DFT (PBEsol) gives the band of the rock of CH3 bonded to C (mixed with the C-C stretch of CH3 bonded to C; the lower in wavenumber of 2 such; one mode per cell) at the reacting site before the step O-H* + O-SiH2(NEt2)* → (O)2SiH2* + HNEt2 (earlier: SiH2(NEt2)2 binds at O-H and loses NEt2 as HNEt2) on a-InGaZnO4 with 6.9 surface OH sites per nm² (simulation cell of 1.2 nm²) (remark: not checked against measurements; one small patch, and a learned potential made the glass; rough, from few k-points) an infrared intensity (per cell, summed over both in-plane directions) of 0.0 km/mol.